DFT results

r²SCAN predicts that Hf₆PtIn₂ in P6̄2m has a n(In 5p) per atom summed over filled states of 2.5 and a centre of gravity of the occupied In 5p states with respect to the Fermi energy of -2.44 eV.

r²SCAN gives PdPt3Ga in Cmcm a n(Ga 4p) per atom summed over filled states of 2.1 and a centre of gravity of the occupied Ga 4p states with respect to the Fermi energy of -4.62 eV.

r2SCAN+rVV10 gives CsTl₄Cl₅ in Immm a n(Cs 5p) per atom summed over filled states of 6.0, an occupied Cs 5p band center relative to the valence band maximum of -7.12 eV, a n(Tl 6s) per atom summed over filled states of 1.9, an occupied Tl 6s band center relative to the valence band maximum of -3.50 eV, a n(Tl 6p) per atom summed over filled states of 0.7 and a n(Cl 3p) per atom summed over filled states of 5.5.

r²SCAN predicts that Sc6IrAs2 in P-62m has a n(Sc 3d) per atom summed over filled states of 1.9, a centre of gravity of the occupied Sc 3d states with respect to the Fermi energy of -1.99 eV, a n(Ir 5d) per atom summed over filled states of 8.0, a centre of gravity of the occupied Ir 5d states with respect to the Fermi energy of -3.18 eV, a n(As 4s) per atom summed over filled states of 1.6 and a centre of gravity of the occupied As 4s states with respect to the Fermi energy of -11.61 eV.

r²SCAN predicts that WFe2Ni2 in C2/m has a n(W 5d) per atom summed over filled states of 5.2, a centre of gravity of the occupied W 5d states with respect to the Fermi energy of -3.21 eV, a n(Fe 3d) per atom summed over filled states of 6.7, a centre of gravity of the occupied Fe 3d states with respect to the Fermi energy of -2.94 eV, a n(Ni 3d) per atom summed over filled states of 8.8 and a centre of gravity of the occupied Ni 3d states with respect to the Fermi energy of -2.34 eV.

r²SCAN gives Ta₅Nb₄Rh in P4/mmm a n(Ta 5d) per atom summed over filled states of 3.9, a centre of gravity of the occupied Ta 5d states with respect to the Fermi energy of -1.91 eV, a n(Nb 4d) per atom summed over filled states of 4.3, a centre of gravity of the occupied Nb 4d states with respect to the Fermi energy of -1.77 eV, a n(Rh 4d) per atom summed over filled states of 8.2 and a centre of gravity of the occupied Rh 4d states with respect to the Fermi energy of -3.40 eV.

r²SCAN gives Ti₁₂CoGa₃ in Pmm2 a n(Ga 4p) per atom summed over filled states of 2.8 and a centre of gravity of the occupied Ga 4p states with respect to the Fermi energy of -2.58 eV.

r²SCAN predicts that Y6NiRu5 in Immm has a n(Y 4d) per atom summed over filled states of 2.1, a centre of gravity of the occupied Y 4d states with respect to the Fermi energy of -1.86 eV, a n(Ni 3d) per atom summed over filled states of 8.9, a centre of gravity of the occupied Ni 3d states with respect to the Fermi energy of -1.65 eV, a n(Ru 4d) per atom summed over filled states of 7.5 and a centre of gravity of the occupied Ru 4d states with respect to the Fermi energy of -1.48 eV.